Q: What does r2SCAN+rVV10 give for SiGe2C (space group P3m1, trigonal)?
A: The computed band-gap energy is 0.0 eV.

Task: estimate the PBEsol result for TiIn2CoO6 (space group R3, rhombohedral) (+2.25% equibiaxial strain in (0001)).
Answer: strain component in the direction normal to (0001) -2.296 %

Task: estimate the HSE06 result for Y2Co4SiGe (space group Amm2) (spins alternating (100) planes).
Answer: density of states N(E) averaged over approximately EF ± 0.4 eV 0.401 states/eV per atom and maximum local spin moment 1.596 μB

Q: What does GAM give for GaAl5Ag12 (space group P-62m, hexagonal)?
A: The cell volume per atom is 17 A^3/atom.

Task: estimate the PET-OMat-S (machine-learned potential) result for Sn2HgCdCu4Se4Te4 (space group Amm2, orthorhombic).
Answer: bulk modulus B0 47 GPa

Task: estimate the PBEsol result for Cd4Y (space group Pmma, orthorhombic).
Answer: bulk modulus B0 64 GPa

Q: What does r2SCAN give for Ag4CuNiSn2 (space group Pm) (+1% uniaxial strain along [100], other dimensions held)?
A: The mean NN distance is 2.690 Å, the min. Cu–1NN distance is 2.656 Å and the first-shell Cu bond distance (max.) is 3.294 Å.

Q: What does r2SCAN give for Ga5In2P7 (space group R3m, rhombohedral)?
A: The computed Eg^dir is 1.272 eV.